First-principles data

single-layer α-In2Se3-structured AlGaTe3 with atomic planes Te/Al/Te/Ga/Te from the bottom up, the polar form is the one with its fourfold metal below, lowest form kept from a search in a 2×2 cell, on the polar form's lattice, space group P3m1 by r²SCAN+rVV10 (remark: not checked against measurements; the polar form is unstable; only roughly relaxed, and may have returned to the polar or another known form) -> magnitude of the electrostatic potential step across it 1.26 V, thickness between the outermost atomic planes 6.82 Å
beta-gallium oxide (space group C2/m, no. 12), nitrogen-vacancy pair (N_O–V_O), on the O site with 4 Ga neighbours at a mean 2.01 Å and the O site with 4 Ga neighbours at a mean 2.01 Å, net spin 1 μB at charge +2 and 0 μB at charge +1, in a metastable form at charge +2 by DD-r²SCAN (remark: the host also self-traps holes; from an extrapolated curve; such barriers missed their lab check, and real ones can be far lower) -> ΔEb for hole capture, q = +1 (classical, from potential energy curves along the configuration coordinate) 0.03 eV
bare Cu(110) facet, reaction N2H4 → NHNH2* + H* (dissociative adsorption), 1.08 nm² cell by RPBE//r²SCAN+rVV10 (remark: not checked against measurements) -> precursor-state adsorption energy before reaction (negative = bound) -0.46 eV, energy of reaction, from isolated reactants to product 0.13 eV, reaction energy at the most stable site found, from separated reactants to product -0.01 eV
diamond-cubic germanium, cadmium substitutional (Cd_Ge), at the measured lattice, charge -1, spin 1/2, about Cs symmetry, nucleus: Cd with 4 Ge at 2.51 to 2.58 Å, part of the defect, 2.58 Å from the atom with the most spin by r²SCAN on HSE06 geometries (remark: probably depends on the cell's size; sensitive to the k-mesh; rough, as it's sensitive to the k-mesh; the isotropic part lacks core polarization) -> isotropic hyperfine parameter a(¹¹¹Cd) 79.4 MHz, anisotropic ¹¹¹Cd hyperfine coupling constant b (A∥ = a + 2b) -43.0 MHz
Wulff shape of θ (C2/m) Al2O3, with water at a chemical potential of -1.5 eV from a free molecule's energy at 0 K, built from the faces (-201), (001), (010), (100) by r²SCAN+rVV10 (remark: not checked against measurements) -> contribution of (100) facets to the total surface area 34 %, contribution of (001) facets to the total surface area 24 %, contribution of (-201) facets to the total surface area 18 %, contribution of (010) facets to the total surface area 24 %
hexagonal lanthanum oxide (space group P-3m1, no. 164), aluminum-vacancy pair (Al_La–V_O), charge +1, spin 1/2, on the O site with 6 La at a mean 2.73 Å, about Cs symmetry, nucleus: La with 6 O at 2.32 to 2.70 Å, 4.15 Å from the atom with the most spin, mean of 2 alike by r²SCAN on HSE06 geometries -> N↑ − N↓ in the atom's Voronoi cell 0.105 electrons
monoclinic zirconia, gallium-vacancy pair (Ga_Zr–V_O), charge +2, spin 1/2, on the O site with 3 Zr at a mean 2.09 Å, about C1 symmetry, nucleus: Zr with 6 O at 2.02 to 2.20 Å, 2.18 Å from the atom with the most spin by DD-PBE0 on HSE06 geometries -> e²qQ/h (⁹¹Zr) -76.2 MHz, N↑ − N↓ in the atom's Voronoi cell -0.017 electrons
a shorted capacitor of polar (Pca21) Hf0.5Zr0.5O2 (001) between Ti(0001) electrodes, 8 cation planes thick, ordered alloy, hcp Ti strained to fit the film, abrupt single-domain model, polarization counted from cubic fluorite by RPBE on r²SCAN+rVV10 geometries (remark: not checked against measurements; the film became distorted at an interface) -> electric field in the film perpendicular to the interfaces (positive in the polarisation direction) -2.7 MV/cm